Calculated properties

Crystal; Method; Reactant Ta-O distance to the leaving group [Å]; Wiberg-Mayer bond order to the leaving group (total); Relaxed force constant of the dissociating bond [N/m]; Total Bader charge of the departing ligand in the reactant complex [e]; D_e to unrelaxed fragments [kJ/mol]
gas-phase reaction Ta(NtBu)(OH)3 → Ta(NtBu)(OH)2 + OH; PBE0-D3(BJ); 1.909; 0.93; 381; -0.63; 543